Relaxed structures from a DFT study of the etch step (*N)SiF3 + HF(g) → *NH + SiF4(g) (HF breaking the last Si-N back bond; once the site has reacted with 2 HF) on amorphous Si3N4 with 4.3 NH2 and 4.3 NH per nm²

They can include metastable forms, forms that only their symmetry keeps from distorting, and reference structures, such as a clean host or a free molecule. Many lattices were held, and may come from another functional. Learned potentials proposed many of the starting structures, and made any amorphous part.

A slab (4 F, 29 H, 45 N and 31 Si atoms), relaxed in r2SCAN+rVV10 with the first 39 atoms held:
109
Lattice="10.7284 0 0 0.5929 10.8538 0 0 0 25" pbc="T T F"
H 2.188 4.547 6
H 5.754 2.33 6.18
H 10.494 4.261 6.169
H 3.997 7.335 6.398
H 6.981 8.052 6.418
H 3.483 2.948 6.589
H 6.258 10.457 6.727
H 5.228 4.859 6.786
Si 1.007 4.577 6.898
H 1.956 8.568 7.009
H 10.335 1.802 7.179
N 3.734 6.919 7.282
Si 5.192 1.868 7.478
N 3.711 2.662 7.536
N 8.811 6.255 7.483
H 2.967 10.382 7.474
N 5.474 0.144 7.553
H 8.732 0.884 7.606
H 11.187 8.916 7.608
N 0.959 6.191 7.706
Si 7.428 7.49 7.714
N 8.138 0.096 7.828
Si 4.791 5.75 7.882
Si 2.231 7.385 7.867
N 10.335 8.554 8.019
N 1.193 3.546 8.275
Si 10.277 6.88 8.401
N 3.258 10.443 8.433
Si 10.619 2.415 8.501
N 6.178 6.616 8.522
Si 6.697 0.455 8.707
N 6.376 2.136 8.839
Si 2.889 3.427 8.774
Si 9.291 9.658 8.783
Si 8.696 4.95 8.914
N 7.897 8.588 8.904
N 9.094 3.269 8.985
N 3.942 4.813 9.137
N 2.371 7.853 9.543
Si 2.255 0.791 9.632
N 0.536 1.152 9.591
Si 3.472 9.263 9.649
Si 7.467 3.049 9.839
N 9.79 5.986 9.779
N 7.272 4.756 9.868
N 3.092 2.244 9.981
N 4.983 8.649 9.991
Si 6.64 8.926 10.014
Si 6.43 6.206 10.215
N 9.667 10.449 10.296
N 7.11 10.533 10.346
Si 3.917 5.083 10.827
Si 10.503 0.274 10.902
N 3.385 10.561 10.863
Si 1.994 7.076 11.11
N 6.99 7.629 11.134
N 5.021 6.263 11.229
N 2.299 5.361 11.283
Si 10.037 5.779 11.428
N 7.689 2.556 11.483
Si 8.445 10.308 11.495
Si 3.636 2.442 11.614
N 4.626 3.78 11.611
Si 4.784 7.924 11.601
N 0.977 9.763 11.732
N 10.501 4.144 11.779
N 0.399 7.082 11.754
N 3.092 8.01 12.119
N 4.728 1.25 12.219
N 10.186 1.391 12.172
Si 9.335 2.886 12.266
Si 4.406 10.675 12.277
Si 1.417 4.28 12.39
N 8.981 8.858 12.381
Si 6.417 1.781 12.541
N 2.223 2.766 12.542
H 5.062 4.009 12.501
N 8.691 6.004 12.451
Si 10.658 8.585 12.468
H 1.511 2.034 12.564
Si 7.936 7.506 12.578
N 5.302 9.235 12.666
N 7.257 0.307 12.848
H 6.282 9.475 12.776
Si 2.183 9.314 12.895
H 10.294 0.971 13.09
H 8.682 5.404 13.272
N 3.162 10.586 13.512
H 7.641 0.085 13.756
N 6.202 2.804 13.884
N 9.084 3.282 13.932
N 0.896 8.764 13.92
N 1.3 4.889 14
H 1.084 5.87 14.125
N 7.211 7.524 14.113
H 6.922 3.432 14.211
H 4.857 8.745 14.154
H 9.936 3.671 14.338
H 6.499 6.856 14.374
H 5.473 2.612 14.556
H 8.712 2.579 14.559
H 2.045 4.619 14.629
H 7.054 8.375 14.63
H 0.988 8.114 14.688
Si 2.309 0.488 14.979
F 0.981 1.356 14.979
F 4.593 8.417 15.035
F 3.504 1.467 15.319
F 2.732 10.373 16.202

A slab (4 F, 29 H, 45 N and 31 Si atoms), relaxed in r2SCAN+rVV10 with the first 39 atoms held:
109
Lattice="10.7284 0 0 0.5929 10.8538 0 0 0 25" pbc="T T F"
H 2.188 4.547 6
H 5.754 2.33 6.18
H 10.494 4.261 6.169
H 3.997 7.335 6.398
H 6.981 8.052 6.418
H 3.483 2.948 6.589
H 6.258 10.457 6.727
H 5.228 4.859 6.786
Si 1.007 4.577 6.898
H 1.956 8.568 7.009
H 10.335 1.802 7.179
N 3.734 6.919 7.282
Si 5.192 1.868 7.478
N 3.711 2.662 7.536
N 8.811 6.255 7.483
H 2.967 10.382 7.474
N 5.474 0.144 7.553
H 8.732 0.884 7.606
H 11.187 8.916 7.608
N 0.959 6.191 7.706
Si 7.428 7.49 7.714
N 8.138 0.096 7.828
Si 4.791 5.75 7.882
Si 2.231 7.385 7.867
N 10.335 8.554 8.019
N 1.193 3.546 8.275
Si 10.277 6.88 8.401
N 3.258 10.443 8.433
Si 10.619 2.415 8.501
N 6.178 6.616 8.522
Si 6.697 0.455 8.707
N 6.376 2.136 8.839
Si 2.889 3.427 8.774
Si 9.291 9.658 8.783
Si 8.696 4.95 8.914
N 7.897 8.588 8.904
N 9.094 3.269 8.985
N 3.942 4.813 9.137
N 2.371 7.853 9.543
Si 2.265 0.788 9.636
N 0.545 1.152 9.588
Si 3.485 9.258 9.636
Si 7.469 3.045 9.832
N 9.791 5.982 9.784
N 7.273 4.747 9.87
N 3.101 2.239 9.98
N 4.986 8.626 9.971
Si 6.652 8.914 10.048
Si 6.442 6.199 10.207
N 9.665 10.449 10.309
N 7.112 10.536 10.34
Si 3.913 5.091 10.827
Si 10.499 0.291 10.895
N 3.411 10.554 10.872
Si 1.968 7.067 11.092
N 7.083 7.569 11.079
N 5.03 6.268 11.231
N 2.284 5.359 11.265
Si 10.031 5.797 11.44
N 7.692 2.558 11.475
Si 8.431 10.339 11.513
Si 3.633 2.437 11.619
N 4.598 3.791 11.629
Si 4.718 7.917 11.573
N 11.112 7.113 11.736
N 10.493 4.158 11.784
N 0.985 9.8 11.753
N 3.058 7.984 12.111
N 4.744 1.265 12.234
N 10.223 1.423 12.158
Si 4.502 10.643 12.24
Si 9.332 2.893 12.258
H 1.446 2.037 12.45
Si 1.414 4.271 12.379
N 8.973 8.886 12.415
N 2.194 2.738 12.521
H 5.069 4.007 12.505
N 8.745 6.056 12.534
Si 10.655 8.611 12.472
N 5.423 9.224 12.466
Si 6.436 1.808 12.557
Si 7.921 7.528 12.558
N 7.382 0.417 12.879
Si 2.2 9.311 12.876
H 10.186 0.95 13.056
H 8.642 5.381 13.285
H 5.877 9.045 13.364
N 3.3 10.464 13.571
H 7.908 10.728 13.729
N 6.173 2.871 13.868
N 9.063 3.271 13.928
N 0.918 8.764 13.919
N 1.33 4.887 13.991
N 7.047 7.682 14.044
H 1.133 5.873 14.102
H 6.919 3.439 14.241
H 9.914 3.651 14.343
H 6.293 7.049 14.282
H 8.708 2.533 14.524
H 5.428 2.677 14.522
H 2.097 4.624 14.598
H 1.03 8.07 14.645
H 4.027 8.869 14.713
Si 2.342 0.549 14.915
F 0.942 1.276 14.882
H 7.62 7.837 14.864
F 4.165 8.051 15.15
F 3.456 1.637 15.181
F 2.896 10.514 16.219

A slab (4 F, 29 H, 45 N and 31 Si atoms), relaxed in r2SCAN+rVV10 with the first 39 atoms held:
109
Lattice="10.7284 0 0 0.5929 10.8538 0 0 0 25" pbc="T T F"
H 2.188 4.547 6
H 5.754 2.33 6.18
H 10.494 4.261 6.169
H 3.997 7.335 6.398
H 6.981 8.052 6.418
H 3.483 2.948 6.589
H 6.258 10.457 6.727
H 5.228 4.859 6.786
Si 1.007 4.577 6.898
H 1.956 8.568 7.009
H 10.335 1.802 7.179
N 3.734 6.919 7.282
Si 5.192 1.868 7.478
N 3.711 2.662 7.536
N 8.811 6.255 7.483
H 2.967 10.382 7.474
N 5.474 0.144 7.553
H 8.732 0.884 7.606
H 11.187 8.916 7.608
N 0.959 6.191 7.706
Si 7.428 7.49 7.714
N 8.138 0.096 7.828
Si 4.791 5.75 7.882
Si 2.231 7.385 7.867
N 10.335 8.554 8.019
N 1.193 3.546 8.275
Si 10.277 6.88 8.401
N 3.258 10.443 8.433
Si 10.619 2.415 8.501
N 6.178 6.616 8.522
Si 6.697 0.455 8.707
N 6.376 2.136 8.839
Si 2.889 3.427 8.774
Si 9.291 9.658 8.783
Si 8.696 4.95 8.914
N 7.897 8.588 8.904
N 9.094 3.269 8.985
N 3.942 4.813 9.137
N 2.371 7.853 9.543
Si 2.266 0.788 9.636
N 0.545 1.152 9.588
Si 3.485 9.258 9.636
Si 7.469 3.044 9.832
N 9.791 5.982 9.785
N 7.273 4.746 9.868
N 3.101 2.24 9.98
N 4.986 8.627 9.971
Si 6.651 8.915 10.048
Si 6.443 6.199 10.206
N 9.665 10.448 10.309
N 7.112 10.536 10.341
Si 3.913 5.092 10.827
Si 10.499 0.29 10.894
N 3.411 10.555 10.872
Si 1.967 7.069 11.092
N 7.086 7.569 11.077
N 5.031 6.269 11.231
N 2.283 5.36 11.262
Si 10.032 5.797 11.442
N 7.693 2.559 11.475
Si 8.431 10.339 11.514
Si 3.632 2.437 11.62
N 4.594 3.793 11.632
Si 4.718 7.917 11.574
N 11.111 7.114 11.738
N 10.495 4.159 11.788
N 0.985 9.8 11.752
N 3.058 7.983 12.112
N 4.744 1.266 12.235
N 10.223 1.422 12.157
Si 4.502 10.643 12.239
Si 9.334 2.894 12.258
H 1.44 2.038 12.437
Si 1.418 4.273 12.379
N 8.971 8.887 12.417
N 2.19 2.735 12.519
H 5.067 4.007 12.507
N 8.742 6.054 12.532
Si 10.654 8.612 12.473
N 5.423 9.225 12.465
Si 6.437 1.809 12.558
Si 7.921 7.528 12.557
N 7.382 0.418 12.88
Si 2.2 9.311 12.876
H 10.189 0.951 13.056
H 8.64 5.379 13.282
H 5.878 9.047 13.364
N 3.301 10.463 13.57
H 7.907 10.729 13.73
N 6.174 2.873 13.867
N 9.065 3.27 13.928
N 0.917 8.769 13.919
N 1.354 4.897 13.988
N 7.045 7.677 14.041
H 1.207 5.892 14.098
H 6.922 3.443 14.236
H 9.91 3.658 14.346
H 6.284 7.048 14.269
H 8.71 2.533 14.526
H 5.43 2.685 14.522
H 2.102 4.595 14.6
H 1.025 8.076 14.648
H 4.023 8.868 14.7
Si 2.34 0.55 14.913
F 0.94 1.278 14.875
H 7.614 7.815 14.867
F 4.159 8.048 15.135
F 3.454 1.637 15.182
F 2.89 10.515 16.217

A slab (4 F, 29 H, 45 N and 31 Si atoms), relaxed in r2SCAN+rVV10 with the first 39 atoms held:
109
Lattice="10.7284 0 0 0.5929 10.8538 0 0 0 25" pbc="T T F"
H 2.188 4.547 6
H 5.754 2.33 6.18
H 10.494 4.261 6.169
H 3.997 7.335 6.398
H 6.981 8.052 6.418
H 3.483 2.948 6.589
H 6.258 10.457 6.727
H 5.228 4.859 6.786
Si 1.007 4.577 6.898
H 1.956 8.568 7.009
H 10.335 1.802 7.179
N 3.734 6.919 7.282
Si 5.192 1.868 7.478
N 3.711 2.662 7.536
N 8.811 6.255 7.483
H 2.967 10.382 7.474
N 5.474 0.144 7.553
H 8.732 0.884 7.606
H 11.187 8.916 7.608
N 0.959 6.191 7.706
Si 7.428 7.49 7.714
N 8.138 0.096 7.828
Si 4.791 5.75 7.882
Si 2.231 7.385 7.867
N 10.335 8.554 8.019
N 1.193 3.546 8.275
Si 10.277 6.88 8.401
N 3.258 10.443 8.433
Si 10.619 2.415 8.501
N 6.178 6.616 8.522
Si 6.697 0.455 8.707
N 6.376 2.136 8.839
Si 2.889 3.427 8.774
Si 9.291 9.658 8.783
Si 8.696 4.95 8.914
N 7.897 8.588 8.904
N 9.094 3.269 8.985
N 3.942 4.813 9.137
N 2.371 7.853 9.543
Si 2.259 0.789 9.634
N 0.538 1.148 9.586
Si 3.485 9.259 9.638
Si 7.47 3.047 9.83
N 9.795 5.98 9.781
N 7.27 4.747 9.861
N 3.089 2.243 9.986
N 4.989 8.644 10.011
Si 6.659 8.906 10.047
Si 6.444 6.202 10.21
N 9.658 10.444 10.314
N 7.105 10.53 10.347
Si 3.913 5.096 10.827
Si 10.495 0.285 10.895
N 3.401 10.553 10.863
Si 1.961 7.072 11.101
N 7.092 7.569 11.072
N 5.029 6.271 11.23
N 2.283 5.363 11.269
Si 10.02 5.793 11.437
N 7.696 2.561 11.472
Si 8.423 10.333 11.519
Si 3.633 2.442 11.622
N 4.599 3.795 11.626
Si 4.722 7.915 11.6
N 0.974 9.786 11.746
N 10.495 4.158 11.792
N 11.101 7.109 11.754
N 3.054 7.979 12.131
N 4.747 1.264 12.223
N 10.231 1.42 12.16
Si 4.495 10.647 12.225
Si 9.336 2.891 12.26
Si 1.414 4.277 12.383
N 8.948 8.885 12.436
Si 6.439 1.813 12.55
H 1.464 2.04 12.487
N 2.205 2.748 12.545
H 5.075 4.011 12.499
N 8.698 6.016 12.492
Si 10.637 8.612 12.483
N 5.409 9.215 12.537
Si 7.905 7.51 12.576
N 7.394 0.431 12.881
Si 2.194 9.32 12.875
H 10.166 0.937 13.052
H 8.717 5.427 13.318
H 5.45 9.034 13.536
N 3.264 10.524 13.514
H 7.9 10.736 13.725
N 6.175 2.883 13.858
N 9.072 3.245 13.938
N 0.911 8.783 13.926
N 1.323 4.904 13.994
H 1.12 5.892 14.086
N 7.112 7.462 14.083
H 6.947 3.417 14.234
H 9.916 3.641 14.353
H 6.621 6.639 14.401
H 8.744 2.487 14.526
H 5.455 2.666 14.532
H 2.095 4.658 14.6
H 1.001 8.09 14.657
H 6.943 8.246 14.69
Si 2.402 0.507 14.919
F 1.018 1.245 15.056
F 3.547 1.539 15.259
F 4.9 8.593 15.764
H 4.19 9.145 16.025
F 3.01 10.358 16.177

A slab (29 H, 45 N and 30 Si atoms), relaxed in r2SCAN+rVV10 with the first 39 atoms held:
104
Lattice="10.7284 0 0 0.5929 10.8538 0 0 0 25" pbc="T T F"
H 2.188 4.547 6
H 5.754 2.33 6.18
H 10.494 4.261 6.169
H 3.997 7.335 6.398
H 6.981 8.052 6.418
H 3.483 2.948 6.589
H 6.258 10.457 6.727
H 5.228 4.859 6.786
Si 1.007 4.577 6.898
H 1.956 8.568 7.009
H 10.335 1.802 7.179
N 3.734 6.919 7.282
Si 5.192 1.868 7.478
N 3.711 2.662 7.536
N 8.811 6.255 7.483
H 2.967 10.382 7.474
N 5.474 0.144 7.553
H 8.732 0.884 7.606
H 11.187 8.916 7.608
N 0.959 6.191 7.706
Si 7.428 7.49 7.714
N 8.138 0.096 7.828
Si 4.791 5.75 7.882
Si 2.231 7.385 7.867
N 10.335 8.554 8.019
N 1.193 3.546 8.275
Si 10.277 6.88 8.401
N 3.258 10.443 8.433
Si 10.619 2.415 8.501
N 6.178 6.616 8.522
Si 6.697 0.455 8.707
N 6.376 2.136 8.839
Si 2.889 3.427 8.774
Si 9.291 9.658 8.783
Si 8.696 4.95 8.914
N 7.897 8.588 8.904
N 9.094 3.269 8.985
N 3.942 4.813 9.137
N 2.371 7.853 9.543
Si 2.262 0.789 9.644
N 0.541 1.15 9.587
Si 3.489 9.259 9.634
Si 7.47 3.045 9.828
N 9.796 5.975 9.779
N 7.275 4.746 9.871
N 3.085 2.251 9.997
N 4.99 8.625 9.98
Si 6.656 8.91 10.054
Si 6.444 6.2 10.204
N 9.669 10.444 10.313
N 7.116 10.533 10.343
Si 3.932 5.089 10.826
Si 10.506 0.289 10.902
N 3.412 10.548 10.864
Si 1.977 7.063 11.1
N 7.11 7.557 11.064
N 5.036 6.277 11.24
N 2.307 5.348 11.296
Si 10.04 5.787 11.43
N 7.705 2.552 11.469
Si 8.436 10.333 11.514
Si 3.672 2.448 11.621
N 4.672 3.781 11.568
Si 4.704 7.926 11.582
N 11.113 7.103 11.728
N 10.5 4.145 11.774
N 0.979 9.788 11.75
N 3.053 7.977 12.131
N 4.766 1.261 12.227
N 10.231 1.414 12.171
Si 9.344 2.878 12.247
Si 4.49 10.647 12.246
Si 1.412 4.264 12.388
N 8.969 8.879 12.433
Si 6.448 1.8 12.541
H 5.113 4.013 12.455
N 8.764 6.047 12.537
Si 7.927 7.514 12.547
Si 10.66 8.601 12.467
N 5.443 9.226 12.465
N 2.308 2.816 12.607
N 7.404 0.421 12.883
H 1.744 2.038 12.939
Si 2.199 9.34 12.888
H 10.168 0.919 13.055
H 8.625 5.346 13.257
H 5.772 9.029 13.409
N 3.246 10.56 13.474
H 7.88 10.708 13.712
N 6.191 2.865 13.86
N 9.061 3.268 13.921
N 0.916 8.745 13.921
N 1.207 4.88 14.001
N 7.017 7.58 14.037
H 0.754 5.784 14.076
H 6.934 3.437 14.235
H 6.423 6.778 14.218
H 9.913 3.644 14.339
H 8.701 2.523 14.507
H 5.41 2.724 14.48
H 3.471 10.579 14.46
H 2.042 4.878 14.574
H 1.047 7.99 14.582
H 7.605 7.726 14.851
